According to r2SCAN, sulfur-site phosphorus (next to 2 Hf and 1 Zr) in a sheet of HfZrS2Te2 (1 of 12 replaced) (remark: doubtful: the k-mesh, or the interpolation on it, may be too coarse) has a vacuum work function of 5.16 eV.
According to PW91, the InGaBi2 (11-20) surface in No. 166 (8.5 Å thick layer) has a vacuum work function of 4.22 eV.
At the PBE level, the TaP2 (100) surface in No. 12 (3.9 Å thick layer) shows a vacuum work function of 4.17 eV.
According to AM05, tellurium-site phosphorus (3-fold site) in a sheet of Sb2Te3 (doped with 8.33% phosphorus) (remark: doubtful) has a vacuum work function of 4.96 eV.
At the PBE level, the (110) surface of MnFeB8 in P2/m (7.5 Å film) shows a vacuum work function of 4.95 eV.
At the PBEsol level, the (11-20) surface of Li4Cu2AgAl in R-3m (8.5 Å film) shows a vacuum work function of 3.14 eV.
According to WC, a neutral missing bismuth atom in a sheet of BiSbSe3 (cell size N_atoms = 35) (remark: doubtful) has a vacuum work function of 5.63 eV.
At the r2SCAN+D3(BJ) level, a sheet of ScInSe3 in P3m1 (2 layers) (remark: doubtful: the k-mesh, or the interpolation on it, may be too coarse) shows a vacuum work function of 3.81 eV.
According to PBEsol, the (001) surface of Pt2NiTe3 in C2/m (7.6 Å film) has a vacuum work function of 4.71 eV.
According to BLYP, the (110) surface of CoCu3 in Pmmm (6.1 Å film) has a vacuum work function of 4.51 eV.
According to PBEsol, the Ti2CN (11-20) surface in No. 166 (7.5 Å thick layer) has a vacuum work function of 3.68 eV.
According to LDA, a (110)-oriented slab of V (thickness t ≈ 11 Å) has a vacuum work function of 5.00 eV.
According to PBE, the rocksalt InN (110) surface in No. 225 (6.6 Å thick layer) has a vacuum work function of 4.59 eV.
According to r2SCAN, the (0001) surface of ReFe3 in P63/mmc (4.0 Å film) (remark: doubtful) has a vacuum work function of 5.08 eV.
At the LDA level, the CaN2 (100) surface in No. 139 (5.3 Å thick layer) shows a vacuum work function of 2.90 eV.
At the RPBE level, the CoAuSe4 (010) surface in No. 14 (12.0 Å thick layer) shows a vacuum work function of 4.85 eV.
According to PBEsol, the (10-10) surface of SrAg4Sb2 in R-3m (6.8 Å film) has a vacuum work function of 4.27 eV.
At the PBE level, the HfZrN2 (100) surface in No. 59 (6.3 Å thick layer) shows a vacuum work function of 3.68 eV.
At the PBE level, the (10-10) face of fully lithiated graphite (LiC6) (3.7 Å thick layer) shows a vacuum work function of 6.24 eV.
According to PBEsol, a (110) film of MnO (about 9 Å thick, with Co for the outermost Mn) has a vacuum work function of 4.10 eV.
According to PBEsol, the PdSe (10-10) surface in No. 194 (6.6 Å thick layer) has a vacuum work function of 5.25 eV.
According to PBEsol, the LiMnAs (100) surface in No. 129 (7.6 Å thick layer) (remark: not the ground state) has a vacuum work function of 3.32 eV.
At the LDA level, a 2D form of CuSnO2 in No. 99 (1 layer thick) (remark: doubtful) shows a vacuum work function of 5.41 eV.
According to r2SCAN, the (0001) surface of Ni2In3 in P-3m1 (10.7 Å film) has a vacuum work function of 4.22 eV.
According to PBEsol, the (010) surface of ZrPtSi2 in Pmc21 (6.9 Å film) has a vacuum work function of 3.06 eV.
Measurements on Co (fcc, Fm-3m) find a work function of 5 eV. At the optB88-vdW level, the Co (111) surface in No. 225 (8.1 Å thick layer) shows a vacuum work function of 4.98 eV.
At the PBEsol level, the PdNi (11-20) surface in No. 166 (6.6 Å thick layer) shows a vacuum work function of 4.63 eV.
According to PBE, the Mn3Ir (10-10) surface in No. 194 (13.4 Å thick layer) (remark: doubtful) has a vacuum work function of 4.84 eV.
As measured, Mo2C (phase not stated) has a work function of 4.74 eV. At the PBE level, the orthorhombic Mo2C (010) surface (6.1 Å thick layer) shows a vacuum work function of 4.17 eV.
According to r2SCAN+rVV10, the (11-20) surface of CrN in P-6m2 (6.7 Å film) has a vacuum work function of 4.64 eV.
At the r2SCAN level, the (11-20) surface of PdAg3 in P-6m2 (5.6 Å film) shows a vacuum work function of 4.17 eV.
According to WC, a (001)-oriented slab of CrO2 (thickness t ≈ 7 Å) has a vacuum work function of 5.90 eV.